Sc2Fe4SiGeC2 [Amm2] by rev-vdW-DF2 (remark: doubtful: it includes the strain energy of another functional's geometry) -> E_mix (ref. ScFe2SiC and ScFe2GeC, both Cmcm) -2.656 meV per atom